Computed values

LiSc2Pt (Fm-3m), Y substituting for Sc, 1 in 16 by r²SCAN → density of states within about 0.4 eV of the Fermi level 0.591 states/eV per atom
TlGaSSe (P3m1), sheet, 3 layers by DFT-LDA → computed band gap 0.00 eV
Al3InP4 (P-43m) by GGA-PBEsol → shear modulus (Hill average) 41.52 GPa, Young's modulus (Hill average) 106.5 GPa, energy of mixing from InP and AlP in the F-43m structure 8.662 meV/atom, Poisson's ratio (Hill average) 0.282, Vickers hardness (empirical estimate) 6.270 GPa, longitudinal speed of sound in a polycrystal 6.672 km/s
CaHfSi2 (Amm2), (010) surface, 10.0 Å film by MACE-MPA-0 (machine-learned potential) → surface energy 1.37 J/m2
In4AlAsP4 (Cm), Al(P)^{0} defect (site 1 of 4), 30-atom cell, from the pure elements by r²SCAN (remark: doubtful) → formation energy 3.50 eV
InCu3O2 (R-3m), (0001) surface, 6.5 Å film by GGA-PBEsol → ionization potential 4.86 eV
Sb4As3Br3 (P-1) by DFT-LDA → density of states within about 0.4 eV of the Fermi level 0.218 states/eV per atom
KO3Br, film, in (11-20) orientation,, about 12 Å thick, with Se for the outermost O by GGA-PBEsol → electron affinity 3.56 eV
NiSi2, film, in (111) orientation,, about 9 Å thick, with Cu for the outermost Si by GGA-PBEsol → mean distance to the nearest neighbour 2.242 Å, distance from a replaced site to the nearest atom of the rest of the film 2.329 Å
Ta2VC3 (Immm), (010) surface, 8.7 Å film by GGA-PBEsol → mean distance to the nearest neighbour 2.076 Å, distance between the film's outermost nuclei 6.663 Å, shortest distance between two atoms 1.961 Å
HfSSe (C2/m), atomically thin sheet, 2 layers by PBE+D3(BJ) → cleavage energy 0.42 J/m2
MnB2 (P6/mmm), V(B)^{0} defect, 24-atom cell by GGA-PBEsol → mean outward shift of the defect site's first shell of neighbours -0.056 Å, largest shift of a host atom 0.056 Å
SnSi5C6 (P3m1), V(C)^{0} defect (site 2 of 6), 48-atom cell, from the pure elements by vdW-DF (remark: doubtful: it includes the strain energy of another functional's geometry) → formation energy 4.05 eV
3R-CaSi2 (R-3m), (11-20) surface, 3.8 Å film by SevenNet-0 (machine-learned potential) → surface energy 0.81 J/m2
InGaNAs (P3m1), (11-20) surface, 7.4 Å film by GGA-PBE → computed smallest direct gap 0.546 eV
BiSbS3 (Cm), sheet, 2 layers by LAK (remark: doubtful) → ionization potential 6.25 eV